| formula | space group | system | method | remark | result |
|---|---|---|---|---|---|
| bare Cu(100) slab | - | N atom (bonded to 2 H and C, and to Cu of the surface) of intact adsorbed aniline, 0.99 nm⁻² coverage | r²SCAN on r²SCAN+rVV10 geometries | - | Bader charge of N (ground state) -1.25 e; Bader charge of N (with the core hole, counting its charge) -1.31 e; adsorbate's gain of Bader electrons with the core hole (which overstates the charge transfer) 0.64 |
| (111)-oriented TiN with one NH on every N site of the next growth layer | - | surface N atom (bonded to 3 Ti, and to Ga of the adsorbate; level with the adsorbate-free surface's top heavy atom) beside the adsorbed product of the step N-H* + GaMe3 → N-GaMe2* + CH4, 1.08 nm⁻² coverage | r²SCAN on r²SCAN+rVV10 geometries | an idealized termination; the product may have lower forms | Bader charge of N (ground state) -1.54 e; Bader charge of N (with the core hole, counting its charge) -1.34 e |
| α-cristobalite SiO2(101) with 4.9 single silanols per nm² | - | N atom (bonded to 2 C and Al; accepting an H bond from O; one of 3 alike) of intact adsorbed Al(NEt2)3, coverage 0.61 per nm² | r²SCAN on r²SCAN+rVV10 geometries | at best metastable, as a reacted form is lower | Bader charge of N (ground state) -1.43 e; Bader charge of N (with the core hole, counting its charge) -1.28 e; adsorbate's gain of Bader electrons with the core hole (which overstates the charge transfer) 0.11; range of the initial-state N 1s shifts over the like atoms (highest less lowest) 0.55 eV |
| orthorhombic Hf₀.₅Zr₀.₅O₂ capacitor with TiN(111) electrodes and an excess of 5.6 oxygen atoms per nm² | - | N atom (bonded to 5 Ti at 2.05 to 2.16 Å and 1 La at 2.42 Å; bonded to the added La; 1.1 Å into the electrode from the electrode's outer plane that the polarization points towards) at La on Ti's site (0.3 Å outside the electrode's outer plane that the polarization points towards) in a stack | r2SCAN | one small model of the interface; the oxide has a head-to-head domain wall | Bader charge of N (ground state) -1.82 e |
| bare AlN(10-10) | - | surface N atom (bonded to 2 Al, and to C of the adsorbate; 0.1 Å above the adsorbate-free surface's top heavy atom; one of 2 alike) beside reacted hexafluorobutadiene (split into 3 × F (on Al) and C4F3 (on Al and N)), coverage 1.08 per nm² | r²SCAN on r²SCAN+rVV10 geometries | other products may be lower | Bader charge of N (ground state) -1.77 e; Bader charge of N (with the core hole, counting its charge) -1.45 e; range of the initial-state N 1s shifts over the like atoms (highest less lowest) 0.14 eV |
| GaN | - | Li–Ca complex (Liᵢ–Ca(Ga)), charge 0, atom: N with 1 Li at 1.85 Å, 3 Ga at 1.93 to 1.94 Å and 1 Ca at 2.23 Å, 1.9 Å from the defect | r2SCAN | - | Bader charge of N (ground state) -1.72 e; change in the Bader charge of N (from the perfect crystal) -0.11 e |
| TiSi₂ | Cmcm, No. 63 | interstitial N (Nᵢ) diffusion, at the top of the highest barrier on the 3D diffusion pathway, 2 Si neighboring N | r2SCAN | - | Bader charge of N -2.23 e; Bader volume of N 11.5 Å³ |
| (010)-oriented monoclinic ZrO₂ between two (001)-oriented TiN electrodes with O added at an areal density of 5.5 nm⁻² | - | N atom (bonded to 6 Ti at 2.10 to 2.20 Å; 2.9 Å from the defect's centre; 4.3 Å into the electrode from the electrode's other outer plane) at O on N's site (4.3 Å into the electrode from the electrode's outer plane) in a stack | r2SCAN | one small model of the interface | Bader charge of N (ground state) -1.83 e |